Calculated properties

When the gas-phase reaction Co(CO)3(NO) → Co(CO)2(NO) + CO is calculated with RPBE//PBE0-D3(BJ) (remark: the same calculation in ωB97M-V missed its lab check), the ΔH<sub>rxn</sub> at 298 K is 142.3 kJ mol⁻¹.

When the gas-phase reaction Zr(OiPr)4 → Zr(OH)(OiPr)3 + propene is calculated with ωB97M-V//PBE0-D3(BJ) (remark: not checked against measurements; a structure keeps a stray imaginary mode), the heat of reaction at 298 K (ΔH, negative if exothermic) is 67.3 kJ mol⁻¹, the free energy change ΔG for the reaction at 298 K, 1 bar is 11 kJ mol⁻¹, the free energy change ΔG for the reaction at 500 K, 1 bar is -28 kJ mol⁻¹ and the free energy change ΔG for the reaction at 700 K, 1 bar is -68 kJ mol⁻¹.

When the gas-phase reaction TiCp(OMe)3 + H2O → TiCp(OH)(OMe)2 + MeOH is calculated with ωB97M(2)//PBE0-D3(BJ) (remark: not checked against measurements), the heat of reaction at 298 K (ΔH, negative if exothermic) is 11.8 kJ mol⁻¹.

We ran rev-vdW-DF2//PBE0-D3(BJ) on the gas-phase reaction Al(Me-amd)(CH3)2 → Al(CH3NC(CH3)NCH2)(CH3)2 + H (Me-amd: N,N'-dimethylacetamidinate) (remark: not checked against measurements) and found that its ΔH<sub>rxn</sub> at 298 K is 349.2 kJ mol⁻¹.

When Al(CH<sub>3</sub>)<sub>3</sub> + SiF<sub>2</sub> → Al(SiF<sub>2</sub>CH<sub>3</sub>)(CH<sub>3</sub>)<sub>2</sub> (insertion, gas phase) is calculated with PW6B95-D3(BJ)//ωB97X-D3(BJ), the heat of reaction ΔH at 298 K is -132.2 kJ mol⁻¹.

When the gas-phase reaction In(OMe)3 + NH3 → In(NH2)(OMe)2 + MeOH is calculated with ωB97M-V//PBE0-D3(BJ) in PySCF (remark: not checked against measurements), the heat of reaction at 298 K (ΔH, negative if exothermic) is 6.6 kJ mol⁻¹.

We ran ωB97M-V//PBE0-D3(BJ) on the gas-phase reaction Ir(EtCp)(cod) + HF → IrF(cod) + EtCpH (cod: 1,5-cyclooctadiene) (remark: not checked against measurements) and found that its heat of reaction at 298 K (ΔH, negative if exothermic) is 192.0 kJ mol⁻¹, its free energy change ΔG for the reaction at 298 K, 1 bar is 173 kJ mol⁻¹, its free energy change ΔG for the reaction at 500 K, 1 bar is 159 kJ mol⁻¹ and its free energy change ΔG for the reaction at 700 K, 1 bar is 146 kJ mol⁻¹.

When the homogeneous gas-phase protolytic reaction between AlCl₃ and HCOOH producing Al(HCOO)Cl₂ and HCl is calculated with CCSD(T)//ωB97X-D3(BJ), the heat of reaction ΔH at 298 K is -57.6 kJ mol⁻¹.

When the gas-phase reaction BCl2(NHtBu) → BCl2(NH2) + Me2C=CH2 is calculated with ωB97M-V//PBE0-D3(BJ) (remark: not checked against measurements), the heat of reaction at 298 K (ΔH, negative if exothermic) is 63.6 kJ mol⁻¹, the free energy change ΔG for the reaction at 298 K, 1 bar is 10 kJ mol⁻¹, the free energy change ΔG for the reaction at 500 K, 1 bar is -28 kJ mol⁻¹ and the free energy change ΔG for the reaction at 700 K, 1 bar is -65 kJ mol⁻¹.

When the homogeneous gas reaction MoI<sub>4</sub> + SiH<sub>3</sub> → MoI<sub>3</sub> + SiH<sub>3</sub>I (abstraction route) is calculated with CCSD(T)//ωB97X-D3(BJ) (remark: the same calculation in ωB97M-V missed its lab check on transition metals' reaction enthalpies), the heat of reaction ΔH at 298 K is -85.6 kJ mol⁻¹.

We ran CCSD(T)//PBE0-D3(BJ) on the gas-phase reaction IrCl(CO)2 + H2 → IrH(CO)2 + HCl (remark: not checked against measurements) and found that its heat of reaction at 298 K (ΔH, negative if exothermic) is 102.8 kJ mol⁻¹.

When the gas-phase abstraction MoO2Br2 + CH3 → MoO2Br + CH3Br is calculated with CCSD(T)//ωB97X-D3(BJ) (remark: the same calculation in ωB97M-V missed its lab check on transition metals' reaction enthalpies), the heat of reaction ΔH at 298 K is 59.8 kJ mol⁻¹.